First-principles data

When B on C's site next to Cl on C's site in 4H-SiC [P63mc] (4H polytype, charge -2, on the C site with 4 Si at 1.88 to 1.90 Å and the C site with 4 Si at 1.89 Å) is calculated with DFT (r2SCAN), the Bader effective charge of an individual C atom at a distance of 5.6 Å from the defect center is -2.74 e.
When a C atom (bonded to 3 H and C; one of 6 alike) of intact adsorbed SiH2(NHtBu)2 on bare Mo(110) (coverage 0.65 per nm²) is calculated with r2SCAN on r2SCAN+rVV10 geometries (remark: at best metastable, as a reacted form is lower), the Bader charge on C in the ground state is 0.02 e, the Bader charge of C with the core hole (hole charge included) is -1.12 e, the ΔN_Bader of the adsorbate (core-hole state minus ground state, overestimates charge transfer) is 0.48 and the difference between the highest and lowest initial-state C 1s shifts of like atoms is 0.22 eV.
We ran r2SCAN on r2SCAN+rVV10 geometries on a C atom (bonded to O and Mo; one of 3 alike) of intact adsorbed Mo(CO)6 on adsorbate-free Pt(111) (at a coverage of 0.94/nm²) (remark: at best metastable, as a reacted form is lower) and found that its Bader charge on C in the ground state is 0.93 e, its Bader charge of C with the core hole (hole charge included) is 0.30 e and its ΔN_Bader of the adsorbate (core-hole state minus ground state, overestimates charge transfer) is 0.91.
We ran r2SCAN on r2SCAN+rVV10 geometries on a C atom (in C4H12N2Si; bonded to 2 H and N) of the adsorbed product of the step N-SiH(NMe2)2* + H → N-SiH(NMe2)(NMeCH2)* + H2 (earlier: SiH(NMe2)3 binds at N-H and loses NMe2 as HNMe2) on β-Si3N4(0001) termination carrying 6.0 NH2 + 6.0 NH per nm² (at a coverage of 0.67/nm²) (remark: the product may have lower forms; less sure, as electrons probably drifted into a level that the hole pulls down) and found that its Bader charge of C with the core hole (hole charge included) is -0.64 e, its local spin moment ms(C) with the core hole present is 0.24 μB and its ΔN_Bader of the adsorbate (core-hole state minus ground state, overestimates charge transfer) is 0.19.
When a C atom (bonded to 3 H and N; C-N 1.46 Å) of intact adsorbed Sn(NMe2)4 on pristine monoclinic HfO2(-111) (at a coverage of 0.76/nm²) is calculated with r2SCAN on r2SCAN+rVV10 geometries, the Bader charge on C in the ground state is 0.35 e, the Bader charge of C with the core hole (hole charge included) is -0.80 e and the ΔN_Bader of the adsorbate (core-hole state minus ground state, overestimates charge transfer) is 0.17.
We ran r2SCAN on r2SCAN+rVV10 geometries on a C atom (in C3H11AlNO3; bonded to 3 H and N; one of 3 alike) of the adsorbed product of the step O-AlH2(NMe3)* + O3 → O-AlH(NMe3)(OOOH)* (earlier: AlH3(NMe3) binds at O-H and loses H as H2) on α-cristobalite SiO2(101) with 4.9 single silanols per nm² (coverage 0.61 per nm²) (remark: the product may have lower forms) and found that its Bader charge on C in the ground state is 0.23 e, its Bader charge of C with the core hole (hole charge included) is -0.80 e, its ΔN_Bader of the adsorbate (core-hole state minus ground state, overestimates charge transfer) is 0.05 and its difference between the highest and lowest initial-state C 1s shifts of like atoms is 0.30 eV.
We ran r2SCAN on r2SCAN+rVV10 geometries on a C atom (in C8H13Pt; bonded to 3 H and C) of reacted Pt(MeCp)Me3 (split into C8H13Pt (on Ga and N) and CH3 (on Ga)) on bare (10-10) face of GaN (at a coverage of 1.01/nm²) (remark: other products may be lower) and found that its Bader charge on C in the ground state is -0.04 e, its Bader charge of C with the core hole (hole charge included) is -1.10 e and its ΔN_Bader of the adsorbate (core-hole state minus ground state, overestimates charge transfer) is 0.26.
We ran r2SCAN on r2SCAN+rVV10 geometries on a C atom (bonded to 3 H, and to Ti of the surface) of intact adsorbed CH3 on bare (100) face of TiN (at a coverage of 0.86/nm²) (remark: the hole is probably overscreened in this small cell) and found that its Bader charge of C with the core hole (hole charge included) is -1.19 e and its ΔN_Bader of the adsorbate (core-hole state minus ground state, overestimates charge transfer) is 0.42.
We ran r2SCAN on r2SCAN+rVV10 geometries on a C atom (bonded to 3 H and C; one of 2 alike) of intact adsorbed acetylacetone (enol) on clean silicon (111) surface with its 2×2 adatom–rest-atom reconstruction (at a coverage of 0.65/nm²) (remark: the real surface's full reconstruction is left out; at best metastable, as a reacted form is lower) and found that its Bader charge on C in the ground state is 0.02 e, its Bader charge of C with the core hole (hole charge included) is -1.11 e, its ΔN_Bader of the adsorbate (core-hole state minus ground state, overestimates charge transfer) is 0.25 and its difference between the highest and lowest initial-state C 1s shifts of like atoms is 0.13 eV.
We ran r2SCAN on r2SCAN+rVV10 geometries on a C atom (in C4H10AlO; bonded to 3 H and C; one of 2 alike) of the adsorbed product of the step O-AlEt2* + H2O2 → O-AlEt(OEt)* + H2O (earlier: AlEt3 monomer binds at O-H and loses Et as C2H6) on hydroxyl-terminated α-Al2O3(0001) at a bridging OH coverage of 15.3 nm⁻² (at a coverage of 0.73/nm²) (remark: the product may have lower forms) and found that its Bader charge on C in the ground state is -0.03 e, its Bader charge of C with the core hole (hole charge included) is -1.07 e, its ΔN_Bader of the adsorbate (core-hole state minus ground state, overestimates charge transfer) is 0.08 and its difference between the highest and lowest initial-state C 1s shifts of like atoms is 0.11 eV.
We ran DFT (r2SCAN) on an additional C atom in a-TiN (in one cell, at the highest saddle of the easiest endless path, with nearby atoms N 1.44, Ti 2.00, Ti 2.08, Ti 2.24, Ti 2.26, Ti 2.35 Å away) (remark: a learned potential made the glass) and found that its C net atomic charge (Bader partitioning) is -0.82 e, its approximate partial molar volume of carbon (per atom) is 12.3 Å³ and its displacement of the most displaced host atom (Ti) is 0.69 angstrom.
When a C atom (bonded to N and 3 C; one of 2 alike) of intact adsorbed SiH2(NHtBu)2 on adsorbate-free Cu(111) (at a coverage of 0.67/nm²) is calculated with r2SCAN on r2SCAN+rVV10 geometries, the Bader charge on C in the ground state is 0.41 e and the difference between the highest and lowest initial-state C 1s shifts of like atoms is 0.19 eV.
When a C atom (in C2H5O; bonded to 3 H and C) of the adsorbed product of the step OH* + EtOH → OEt* + H2O on anatase TiO2(001) hydroxylated to 4.7 terminal OH groups/nm² (at a coverage of 0.78/nm²) is calculated with r2SCAN on r2SCAN+rVV10 geometries (remark: the real surface's full reconstruction is left out; the product may have lower forms), the Bader charge on C in the ground state is 0.06 e, the Bader charge of C with the core hole (hole charge included) is -1.11 e and the ΔN_Bader of the adsorbate (core-hole state minus ground state, overestimates charge transfer) is 0.15.
We ran r2SCAN on r2SCAN+rVV10 geometries on a C atom (in C7H11NZr; bonded to 3 H and N; one of 2 alike) of the adsorbed product of the step O-H* + O-Zr(C5H5)(NMe2)2* → (O)2Zr(C5H5)(NMe2)* + HNMe2 (earlier: ZrCp(NMe2)3 binds at O-H and loses NMe2 as HNMe2) on a-InGaZnO4 with OH coverage of 6.9 nm⁻² (at a coverage of 0.86/nm²) (remark: one small patch, and a learned potential made the glass; the surface is metastable, as it has a lower form; the product may have lower forms) and found that its Bader charge on C in the ground state is 0.29 e, its Bader charge of C with the core hole (hole charge included) is -0.77 e, its ΔN_Bader of the adsorbate (core-hole state minus ground state, overestimates charge transfer) is 0.14 and its difference between the highest and lowest initial-state C 1s shifts of like atoms is 0.08 eV.
We ran r2SCAN on r2SCAN+rVV10 geometries on a C atom (in CH2O; bonded to 2 H and O, and to 2 Ta of the surface) of the adsorbed product of the step OMe* → H2C=O* + H* (earlier: OMe is adsorbed alone) on adsorbate-free Ta(110) (at a coverage of 0.81/nm²) (remark: the product may have lower forms) and found that its Bader charge on C in the ground state is -0.20 e, its Bader charge of C with the core hole (hole charge included) is -0.83 e and its ΔN_Bader of the adsorbate (core-hole state minus ground state, overestimates charge transfer) is 0.65.
When a C atom (bonded to N and 2 C, and to W of the surface; C-N 1.41 Å, C-C 1.42 to 1.45 Å, C-surface W 2.20 Å) of intact adsorbed benzotriazole on adsorbate-free W(110) (at a coverage of 0.88/nm²) is calculated with r2SCAN on r2SCAN+rVV10 geometries, the Bader charge on C in the ground state is 0.22 e, the Bader charge of C with the core hole (hole charge included) is -0.88 e and the ΔN_Bader of the adsorbate (core-hole state minus ground state, overestimates charge transfer) is 0.92.
When an additional C atom in a-Ru70Ta30 (in one cell, at the most stable site, with nearby atoms Ru 1.98, Ru 2.01, Ru 2.12, Ru 2.14, Ta 2.15, Ta 2.31 Å away) is calculated with DFT (r2SCAN) (remark: a learned potential made the glass), the C net atomic charge (Bader partitioning) is -1.12 e, the approximate partial molar volume of carbon (per atom) is 5.8 Å³ and the displacement of the most displaced host atom (Ru) is 0.29 angstrom.
We ran r2SCAN on r2SCAN+rVV10 geometries on a C atom (bonded to 2 F and C, and to Al of the surface; one of 2 alike) of intact adsorbed hexafluorobutadiene on adsorbate-free Al(111) (at a coverage of 0.91/nm²) (remark: at best metastable, as a reacted form is lower) and found that its Bader charge on C in the ground state is 0.65 e, its Bader charge of C with the core hole (hole charge included) is 0.04 e and its ΔN_Bader of the adsorbate (core-hole state minus ground state, overestimates charge transfer) is 0.51.
We ran r2SCAN on r2SCAN+rVV10 geometries on a C atom (bonded to 3 H and C) of intact adsorbed EtCOOH on monoclinic ZrO2(-111) hydroxylated to 4.5 bridged OH groups/nm² (at a coverage of 0.75/nm²) (remark: at best metastable, as a reacted form is lower; a bond of the surface opens) and found that its Bader charge on C in the ground state is 0.07 e, its Bader charge of C with the core hole (hole charge included) is -1.09 e and its ΔN_Bader of the adsorbate (core-hole state minus ground state, overestimates charge transfer) is 0.09.
When a C atom (bonded to 2 H, C and Al; C-C 1.53 Å, C-Al 2.03 Å) of intact adsorbed AlEt3 on bare Co(0001) (coverage 1.19 per nm²) is calculated with r2SCAN on r2SCAN+rVV10 geometries (remark: partly dissociated, with a bond stretched by over 18%; at best metastable, as a reacted form is lower), the Bader charge on C in the ground state is -0.65 e, the Bader charge of C with the core hole (hole charge included) is -1.30 e and the ΔN_Bader of the adsorbate (core-hole state minus ground state, overestimates charge transfer) is 0.59.
We ran r2SCAN on r2SCAN+rVV10 geometries on a C atom (in CH3; bonded to 3 H, and to O of the surface) of reacted AlMe2Cl (split into CH3AlCl (on Cu and O) and CH3O (with O from the slab, with no bond to the surface)) on bare (111) face of Cu2O (at a coverage of 0.81/nm²) (remark: another termination may be more stable; the surface is metastable, as it has a lower form; other products may be lower; less sure, as electrons probably drifted into a level that the hole pulls down) and found that its Bader charge of C with the core hole (hole charge included) is -0.61 e and its ΔN_Bader of the adsorbate (core-hole state minus ground state, overestimates charge transfer) is 0.62.
When a C atom (bonded to 3 H and Ga, and to Al of the surface; C-Ga 2.10 Å, C-surface Al 2.08 Å) of intact adsorbed GaMe3 on AlN(0001) with 3/4 ML of F (1 ML = one per top-layer Al atom) (at a coverage of 1.00/nm²) is calculated with r2SCAN on r2SCAN+rVV10 geometries (remark: the slab has an unscreened polarization field; at best metastable, as a reacted form is lower; a bond of the surface opens), the Bader charge on C in the ground state is -0.95 e, the Bader charge of C with the core hole (hole charge included) is -1.50 e and the ΔN_Bader of the adsorbate (core-hole state minus ground state, overestimates charge transfer) is 0.19.
When a C atom (bonded to H, C and Co, and to Ir of the surface) of intact adsorbed dicobalt hexacarbonyl tert-butylacetylene on adsorbate-free Ir(111) (at a coverage of 0.63/nm²) is calculated with r2SCAN on r2SCAN+rVV10 geometries (remark: partly dissociated, with a bond stretched by over 18%; at best metastable, as a reacted form is lower), the Bader charge on C in the ground state is -0.29 e, the Bader charge of C with the core hole (hole charge included) is -1.05 e and the ΔN_Bader of the adsorbate (core-hole state minus ground state, overestimates charge transfer) is 1.05.
We ran r2SCAN on r2SCAN+rVV10 geometries on a C atom (in C4H10AlO; bonded to 3 H and C; 2.6 Å above the adsorbate-free surface's top heavy atom) of reacted AlMe2(OiPr) (split into C4H10AlO (on Ga and O) and CH3 (on Ga)) on pristine (010) facet of β-phase Ga2O3 (at a coverage of 0.73/nm²) (remark: the surface is metastable, as it has a lower form; other products may be lower) and found that its Bader charge on C in the ground state is -0.04 e, its Bader charge of C with the core hole (hole charge included) is -1.11 e and its ΔN_Bader of the adsorbate (core-hole state minus ground state, overestimates charge transfer) is 0.15.